Simulation summary

LDA predicts that the (100) surface of Sc2InAl2N5 [C2/m] (8.8 Å film) has an IP of 4.27 eV.
LDA predicts that a (010) slab of Mo2NbTi [Imm2] (t_film = 6.6 Å) has a specific surface energy of 2.99 J m-2.
HSE06 gives a (010) slab of AlAs2In2Sb [Imm2] (t_film = 8.7 Å) a conduction band minimum below the vacuum level of 3.74 eV.
PBE predicts that GaPSe4 [I-4] has a ΔH_f of -0.29 eV per atom.
LDA gives a neutral molybdenum-on-tungsten antisite defect (MoW) in MoSe4W [P-6m2] (24-atom supercell, elemental reference states) an E_form of -0.49 eV.
PBE gives a neutral tungsten-on-titanium antisite defect (WTi) (site 4 of 4) in Ge6Ti9W [Amm2] (32 atoms/cell) a DOS within ~0.4 eV of E_F of 0.823 states/eV per atom.
PBEsol predicts that a neutral iron-on-aluminum antisite defect (FeAl) (14-fold site) in Al8Fe4Th [C2/m] (26 atoms/cell) (remark: doubtful: it relaxed to a cell whose proportions differ from the given one's by over 8%) has a DOS within ~0.4 eV of E_F of 0.643 states/eV per atom, a spin polarization around the Fermi energy of -30.82 %, a M_tot per cell of 13.5 Bohr magnetons and a highest spin magnetic moment among all atomic sites of 2.311 Bohr magnetons.
PBE+D3(BJ) gives Ga2In2Se3Te [Pm] a ΔH_f of -0.44 eV per atom.